r²SCAN run on beta-Zr2O(PO4)2, at 600 kelvin finished: ω at 50% κ_ph accumulation (100 nm grains) = 92 cm-1, ω at 90% κ_ph accumulation (100 nm grains) = 365 cm-1
r2SCAN+rVV10 and r2SCAN run on ScInS3 (Cmc21) finished: band center of the strongest IR absorption = 251 cm-1, band strength A of the most intense IR absorption = 778 km/mol, total IR intensity = 2623 km/mol, highest infrared-active longitudinal optical mode frequency = 406 cm-1
r²SCAN run on Bi5CuS8 (C2) finished: highest lattice vibrational frequency = 316 cm-1, maximum longitudinal phonon frequency at the Gamma point = 316 cm-1, ⟨ω_ph⟩ = 149 cm-1, Debye temperature from the first moment of the phonon density of states = 286 K, largest gap in the phonon spectrum = 7 cm-1, energy of zero-point lattice vibrations = 27.7 meV per atom
r²SCAN run on Sr3SF3 (R-3) finished: root mean square atomic displacement (Sr, ∥ c, 298 K) = 0.092 Å, root mean square atomic displacement (Sr, ⊥ c, 298 K) = 0.094 Å, root mean square atomic displacement (S, ∥ c, 298 K) = 0.091 Å, root mean square atomic displacement (S, ⊥ c, 298 K) = 0.094 Å, root mean square atomic displacement (F, ∥ c, 298 K) = 0.105 Å, root mean square atomic displacement (F, ⊥ c, 298 K) = 0.115 Å
r²SCAN run on La3NbO7 (Pnma), at 300 K finished: phonon thermal conductivity = 1.8 W/mK, phonon thermal conductivity of the isotopically pure crystal = 1.8 W/mK, lattice thermal conductivity of a polycrystal with 100 nm grains = 1.6 W/mK, lattice component of thermal diffusivity = 0.81 mm²/s, C_V/V = 2.26 MJ/(m³ K), heat-capacity-weighted relative anharmonic linewidth (% of phonon frequency) = 5.5
r2SCAN+SOC run on AgGaSeS (Cc), electrons in the conduction band finished: thermopower at 900 K for a doping level of 1e+18 cm⁻³ = -396 uV/K, thermopower at 900 K for a doping level of 1e+19 cm⁻³ = -209 uV/K, thermopower at 900 K for a doping level of 1e+20 cm⁻³ = -75 uV/K
r2SCAN+SOC run on InGeSe3 (P-31m), electrons in the conduction band finished: thermopower at room temperature for a doping level of 1e+18 cm⁻³ = -248 uV/K, thermopower at room temperature for a doping level of 1e+19 cm⁻³ = -90 uV/K, thermopower at room temperature for a doping level of 1e+20 cm⁻³ = -24 uV/K
r2SCAN+rVV10 run on alpha-GaGeTe finished: Ga RMS displacement per axis at 298 K = 0.118 Å, Ge RMS displacement per axis at 298 K = 0.111 Å, Te RMS displacement per axis at 298 K = 0.115 Å